formula; symmetry; case; theory; remark; result
LaCuSe2; P21/c; P substituting for Se (3-fold site), 1 in 16; PET-OMat-S (machine-learned potential); -; substitution energy 1.22 eV
ErSeI; Pmmn; -; HISS; not the ground state; magnetic moment 1.00 μB per atom
BaSc₂S₃; P3̄m1; tantalum on the scandium site, 1 in 8; r2SCAN; doubtful; density of states within about 0.4 eV of the Fermi level 0.410 states/eV per atom
Pd₁₂AgSn₃; P4/mmm; lead on the tin site (site 1 of 2), 1 in 6; r2SCAN; -; density of states within about 0.4 eV of the Fermi level 0.637 states/eV per atom